First-principles data

crystal  system  functional  remark  result
gaseous SiH3(NC4H8)  name: (pyrrolidino)silane  B2GP-PLYP-D3(BJ)//ωB97X-D3(BJ)  not checked against measurements  vertical ionization energy 8.40 eV; AIE 7.74 eV
gaseous MoClBr2  name: dibromochloromolybdenum  B2GP-PLYP-D3(BJ)//ωB97X-D3(BJ)  not checked against measurements  vertical ionization energy 8.73 eV; AIE 8.58 eV; vertical first electron affinity 1.88 eV; EA_ad 2.52 eV; anion VDE 3.08 eV
gaseous Rh(SiH3)(CO)3  name: tricarbonyl(silyl)rhodium  B2GP-PLYP-D3(BJ)//ωB97X-D3(BJ)  not checked against measurements  vertical ionization energy 8.84 eV; AIE 8.31 eV; vertical first electron affinity 1.18 eV; EA_ad 1.84 eV; anion VDE 2.41 eV
gaseous WCl5(NCMe)  name: (acetonitrile)pentachlorotungsten  r²SCAN-D4//ωB97X-D3(BJ)  not checked against measurements  vertical ionization energy 7.63 eV; AIE 7.53 eV; vertical first electron affinity 2.50 eV; EA_ad 2.87 eV; anion VDE 2.99 eV
gaseous In(allyl)  name: (allyl)indium  r²SCAN-D4//ωB97X-D3(BJ)  not checked against measurements; a structure keeps a stray imaginary mode  vertical ionization energy 7.40 eV; AIE 6.88 eV; vertical first electron affinity 0.26 eV; EA_ad 0.31 eV
gaseous Te(OH)(OEt)  name: ethoxo(hydroxo)tellurium  r²SCAN-D4//ωB97X-D3(BJ)  not checked against measurements  vertical ionization energy 8.16 eV; AIE 7.83 eV; EA_ad 1.26 eV; anion VDE 2.51 eV
gaseous SnMe2(OH)2  name: dihydroxodimethyltin  PBE0-D3(BJ)//ωB97X-D3(BJ)  not checked against measurements  vertical ionization energy 9.86 eV; AIE 9.33 eV; EA_ad 0.05 eV; anion VDE 1.58 eV
gaseous W(OMe)  name: methoxotungsten  B2GP-PLYP-D3(BJ)//ωB97X-D3(BJ)  not checked against measurements; a ground state's spin is unsure  vertical ionization energy 7.06 eV; AIE 7.00 eV; vertical first electron affinity 0.46 eV; EA_ad 0.65 eV
gaseous TeS2  name: tellurium disulfide  ωB97M-V//ωB97X-D3(BJ)  not checked against measurements  vertical ionization energy 9.31 eV; adiabatic ionization energy (rearranged cation) 8.15 eV; vertical first electron affinity 2.63 eV
gaseous BHEt2  name: diethylborane  CCSD(T)//ωB97X-D3(BJ)  -  vertical ionization energy 10.66 eV; AIE 9.69 eV
gaseous CuF(vtms)  name: fluoro(vinyltrimethylsilane)copper  ωB97M-V//ωB97X-D3(BJ)  not checked against measurements; the double hybrid and the other functionals disagree  vertical ionization energy 9.21 eV; adiabatic ionization energy (rearranged cation) 8.69 eV
gaseous FeI  name: iron monoiodide  r²SCAN-D4//ωB97X-D3(BJ)  not checked against measurements; a ground state's spin is unsure  vertical ionization energy 7.68 eV; AIE 7.57 eV; EA_ad 1.83 eV